DFT results

Crystal	Symmetry	Functional	Lowest optical phonon at the zone centre (negative if imaginary) [cm⁻¹]
CoPdNi4	P3m1	PBEsol	67.30